formula, space group, case, method, remark, result
tetragonal Mo₅B₃, I4/mcm, phosphorus interstitial, r2SCAN meta-GGA, "with one B atom pushed out of its site, with the framework broken", binding energy of an extra phosphorus atom to the host lattice -2.79 eV
Ta₄AlC₃ MAX phase, -, phosphorus interstitial, r2SCAN meta-GGA, -, binding energy of an extra phosphorus atom to the host lattice -1.69 eV; ΔV on adding one P atom 14.8 Å^3; net spin moment change of the simulation cell after inserting one phosphorus atom 0.00 μ_B
cubic Mo₃Zn₂N, P4₁32, phosphorus interstitial, r2SCAN meta-GGA, with the framework broken, binding energy of an extra phosphorus atom to the host lattice -3.44 eV
tetragonal ScPdPt₆, P4/mmm, phosphorus interstitial, r2SCAN meta-GGA, sensitive to the k-mesh, binding energy of an extra phosphorus atom to the host lattice 0.16 eV
monoclinic Zr₆N₅, C2/m, phosphorus interstitial, r2SCAN meta-GGA, -, binding energy of an extra phosphorus atom to the host lattice 0.36 eV; ΔV on adding one P atom 12.9 Å^3; net spin moment change of the simulation cell after inserting one phosphorus atom 0.00 μ_B
tetragonal MgZr₄N₅, I4/m, phosphorus interstitial, r2SCAN meta-GGA, with one N atom pushed out of its site, binding energy of an extra phosphorus atom to the host lattice -5.61 eV; ΔV on adding one P atom 22.0 Å^3
orthorhombic Ni₃B, Pnma, phosphorus interstitial, r2SCAN meta-GGA, "with one B atom pushed out of its site, with the framework broken", binding energy of an extra phosphorus atom to the host lattice 0.17 eV
hexagonal TiAs, P6₃/mmc, phosphorus interstitial, r2SCAN meta-GGA, -, binding energy of an extra phosphorus atom to the host lattice -2.76 eV; ΔV on adding one P atom 14.4 Å^3; net spin moment change of the simulation cell after inserting one phosphorus atom 0.00 μ_B